DFT results

Within r2SCAN+rVV10, an inhibitor layer of aniline (bound by aniline → C6H6N* + H*, opening a bond of the surface) on dried a-SiO2 with strained, exposed Si sites and 1.4 free OH/nm² (1.45 nm² cell, 0.7 molecules per nm²) (remark: one patch of a glass that a learned potential made; sensitive to the site; the slab has a lower form) is found to have a top of the occupied states of the slab on the absolute (vacuum) energy scale of -5.78 eV and an E_CBM − E_vac of the slab of -1.82 eV.